- an O vacancy with added 2 H near the interface of amorphous HfO2 on monolayer WS2, 1.1 Å into the amorphous HfO2 from interface 1: r²SCAN+rVV10 (remark: one site in one model; the defect moves or rebonds away from this site; a lower structure may be missing; the passivant doesn't stay bonded at the defect; not checked against measurements) binding energy (positive if bound) relative to 2 separate atoms of interstitial H 5.6 Å into the amorphous HfO2 (Fermi level at the VBM of monolayer WS2) -1.05 eV, binding energy (positive if bound) relative to 2 separate atoms of interstitial H 5.6 Å into the amorphous HfO2 (Fermi level at mid-gap of monolayer WS2) -1.05 eV